RPBE//rev-vdW-DF2 predicts that C6H6 on Ru(10-11) (0.93 nm² cell) (remark: not checked against measurements) has a mean adsorption energy per adsorbate (negative if bound) (1.1 per nm²) of -0.83 eV, a mean adsorption energy per adsorbate (negative if bound) (2.2 per nm²) of -0.40 eV and a mean adsorption energy per adsorbate (negative if bound) (3.2 per nm²) of 0.24 eV.